## the gas-phase dissociative electron attachment e⁻ + Co(CO)(NO)(NCMe) → Co(CO)(NCMe)⁻ (rearranged) + NO, NCMe: acetonitrile
r2SCAN-D4//ωB97X-D3(BJ) results
remark: not checked against measurements; a ground state's spin is unsure
Eth (thermochemical, 0 K): 1.28 eV

## the gas-phase dissociative ionization e⁻ + Cr(CO)4(PH3) → Cr(CO)4 + PH3⁺ + 2 e⁻
B2GP-PLYP-D3(BJ)//ωB97X-D3(BJ) results
remark: not checked against measurements
Eth (thermochemical, 0 K): 11.35 eV